DFT results

crystal, space group, system, theory, remark, average DOS within approximately ±0.2 eV of the Fermi level [states/eV per atom]
Hg3Te2S, P-3m1, in the unit cell of In3Te2S, DFT (PBEsol), doubtful, 0.499